Calculated properties

* Ta4Cr7Mo (P2/m), far pair: MS2 near-Fermi-level density of states (DOS, window half-width ≈ 0.4 eV) 0.962 states/eV per atom
* Ba4FeBi3O12 (Im-3m): optPBE-vdW (remark: doubtful) near-Fermi-level density of states (DOS, window half-width ≈ 0.4 eV) 0.126 states/eV per atom, spin polarisation of the electronic states near the Fermi level -16.29 %